First-principles data

Li$_6$InN$_3$ (Pnma)
functional: DFT (r2SCAN)
calculated energy band gap: 1.94 eV

Na$_2$Ba$_3$HgPo$_2$Te$_2$ (R$\bar{3}$m)
functional: hybrid DFT (HSE06)
calculated energy band gap: 1.79 eV

Hf$_2$Re$_3$Al (P6$_3$/mmc)
functional: DFT (r2SCAN)
calculated energy band gap: 0.00 eV

CuSc2Hf2N5 (R-3m)
functional: hybrid DFT (HSE06)
calculated energy band gap: 1.55 eV

HgInPSe (Pmn21)
functional: hybrid DFT (HSE06)
calculated energy band gap: 0.66 eV

GaHfTe (P4/nmm)
functional: DFT (PBEsol)
calculated energy band gap: 0.00 eV

La$_2$O$_2$(O$_2$) (C2/m)
functional: DFT (PBEsol)
calculated energy band gap: 2.47 eV

IrPt$_4$Cu$_9$Ga$_2$ (P4/mmm)
functional: hybrid DFT (HSE06)
calculated energy band gap: 0.00 eV

LiMgAlP$_2$ (P2$_1$/c)
functional: hybrid DFT (HSE06)
calculated energy band gap: 2.22 eV

C15 NdIr$_2$
functional: DFT (r2SCAN)
remark: 4f levels left out
calculated energy band gap: 0.00 eV

LaZnSbO (P4/nmm)
functional: hybrid DFT (HSE06)
calculated energy band gap: 0.61 eV

alpha-quartz-type GaAsO4 (P3121)
functional: hybrid DFT (HSE06)
calculated energy band gap: 5.42 eV

ZnGe$_2$I$_6$ (Fdd2)
functional: hybrid DFT (HSE06)
calculated energy band gap: 2.86 eV

Zn2AsCl (Pbam)
functional: r²SCAN+rVV10
calculated energy band gap: 1.97 eV

LiTa2N3 (Pnma)
functional: DFT (r2SCAN)
calculated energy band gap: 0.07 eV

Ge$_2$MoO$_7$ (Cm)
functional: DFT (r2SCAN)
calculated energy band gap: 3.82 eV

Sc$_2$InO (Cmcm)
functional: hybrid DFT (HSE06)
calculated energy band gap: 0.00 eV

Hf$_2$Sn$_4$Ta$_2$O$_{13}$ (P1)
functional: hybrid DFT (HSE06)
calculated energy band gap: 2.23 eV

Li3SbS4 (Pmn21)
functional: r²SCAN+rVV10
calculated energy band gap: 2.62 eV

Na$_4$W$_5$S$_{20}$ (P1)
functional: hybrid DFT (HSE06)
calculated energy band gap: 2.24 eV

TmV$_{17}$B$_{36}$ (Cmmm)
functional: DFT (r2SCAN)
remark: 4f levels left out
calculated energy band gap: 0.00 eV

Ba$_4$B$_{11}$O$_{20}$F (Cmc2$_1$)
functional: an optimally tuned hybrid with spin-orbit coupling
calculated energy band gap: 8.54 eV

Zn12Sn12As6P17N (P1)
functional: r²SCANh
calculated energy band gap: 1.12 eV

AgCu$_2$VTe$_4$ (P$\bar{4}$2m)
functional: DD-r²SCANH with spin-orbit coupling
calculated energy band gap: 1.15 eV

Bi$_2$Hf$_{24}$Zr$_{11}$Ge$_{11}$O$_{96}$ (Imm2)
functional: hybrid DFT (HSE06)
calculated energy band gap: 2.19 eV

TlPa$_3$O$_8$ (P6$_3$/mmc)
functional: hybrid DFT (HSE06)
calculated energy band gap: 2.74 eV

CoScO$_3$ (Pnma)
functional: hybrid DFT (HSE06)
calculated energy band gap: 3.37 eV

TiTa2O6 (P42/mnm)
functional: DFT (r2SCAN)
calculated energy band gap: 0.00 eV

Fe$_2$CoAl$_8$ (C2/m)
functional: DFT (r2SCAN)
calculated energy band gap: 0.00 eV

La$_4$IrO$_7$ (C2/m)
functional: DFT (r2SCAN)
calculated energy band gap: 0.00 eV

Na2Ca11Mg21Pt2O36 (Cm)
functional: PBE0
calculated energy band gap: 2.73 eV

monoclinic ZnB₁₄₄O₂₃ (Cm, No. 8), no spin
functional: DFT (r2SCAN)
calculated energy band gap: 0.28 eV